Relaxed structures from a DFT study of the reaction WOF4* → WF4* + O* on Si-terminated tetragonal WSi2(112) precovered with 5.6 I per nm²

They can include metastable forms and reference structures, such as a clean host or a free molecule. Learned potentials proposed many of the starting structures, and made any amorphous part.

A slab (I7Si60W24), relaxed in rev-vdW-DF2 with the first 48 atoms held:
91
Lattice="12.8777 0 0 -3.2607 9.6582 0 0 0 27.5" pbc="T T F"
Si 3.079 3.092 6
Si 9.518 3.092 6
Si -0.154 6.311 6
Si 6.285 6.311 6
Si 3.051 9.531 6
Si 9.49 9.531 6
Si 5.51 2.3 6.67
Si 11.949 2.3 6.67
Si 2.276 5.519 6.67
Si 8.715 5.519 6.67
Si -0.957 8.739 6.67
Si 5.482 8.739 6.67
W 1.479 1.485 7.322
W 7.918 1.485 7.322
W 4.685 4.705 7.322
W 11.124 4.705 7.322
W 1.451 7.924 7.322
W 7.89 7.924 7.322
Si 3.887 0.671 7.973
Si 10.326 0.671 7.973
Si 0.654 3.89 7.973
Si 7.093 3.89 7.973
Si 3.86 7.109 7.973
Si 10.299 7.109 7.973
Si 3.085 3.098 8.643
Si 9.524 3.098 8.643
Si -0.148 6.317 8.643
Si 6.29 6.317 8.643
Si 3.057 9.537 8.643
Si 9.496 9.537 8.643
W 5.493 2.283 9.294
W 11.932 2.283 9.294
W 2.26 5.503 9.294
W 8.699 5.503 9.294
W -0.973 8.722 9.294
W 5.465 8.722 9.294
Si 1.462 1.468 9.946
Si 7.901 1.468 9.946
Si 4.668 4.688 9.946
Si 11.107 4.688 9.946
Si 1.435 7.907 9.946
Si 7.874 7.907 9.946
Si 3.893 0.676 10.616
Si 10.332 0.676 10.616
Si 0.66 3.896 10.616
Si 7.099 3.896 10.616
Si 3.866 7.115 10.616
Si 10.304 7.115 10.616
W 3.069 3.083 11.263
W 9.524 3.077 11.263
W -0.154 6.302 11.296
W 6.276 6.317 11.269
W 3.056 9.52 11.267
W 9.472 9.53 11.26
Si 5.517 2.285 11.874
Si 11.885 2.344 11.876
Si 2.262 5.516 11.891
Si 8.737 5.494 11.893
Si 5.466 8.745 11.865
Si -0.998 8.697 12.102
Si 1.609 1.401 12.597
Si 7.896 7.925 12.623
Si 7.911 1.452 12.739
Si 4.69 4.671 12.701
Si 1.458 7.957 12.734
Si 11.143 4.66 12.869
W 7.102 3.904 13.114
W 3.991 0.74 13.194
W 0.725 3.905 13.204
W 3.89 7.127 13.162
W 10.243 7.095 13.24
W 10.347 0.644 13.259
Si 3.134 3.042 13.845
Si 0.036 6.242 13.842
Si 9.439 3.177 13.879
Si 6.292 6.202 13.87
Si 3.109 9.51 13.87
Si -0.244 1.625 14.048
Si 5.677 8.502 14.334
Si 2.674 5.336 14.394
Si 5.748 2.265 14.483
Si 8.687 5.523 14.546
Si 9.155 9.019 14.487
Si -1.331 7.427 15.327
I -0.09 9.616 15.785
I 9.616 1.63 15.973
I 0.393 3.16 16.072
I 5.521 2.376 17
I 8.305 5.173 17.001
I 8.915 8.94 17.045
I -0.868 6.419 17.563
